DFT results

Crystal, Symmetry, Functional, net magnetization [μB per atom]
Tl3TaS4, P-43m, HSEsol, 0.0